r2SCAN+rVV10 run on Sr2TeSeV4O16 in C2/m finished: formation energy = -2.30 eV per atom
r2SCAN run on LaCu₂GaSn in P4/nmm, neutral Cu_La, 30 atoms per supercell finished: mean outward shift of the defect site's first shell of neighbours = -0.006 Å, largest shift of a host atom = 0.362 Å
PBEsol run on LaNi₆Ge₄ in P6̄m2, Zn_Ge (9-fold site), substitution level 1/12 finished: density of states within about 0.4 eV of the Fermi level = 0.586 states/eV per atom
r2SCAN+D3(BJ) run on CuSiO₃ in Pmma, As_O (2-fold site), substitution level 1/24 (remark: not the ground state) finished: lattice constant a = 8.495 Å, lattice constant b = 2.877 Å, lattice constant c = 4.915 Å, mean distance from the doped site to its 2 nearest neighbours = 2.249 Å, change in volume per atom = 6.824 %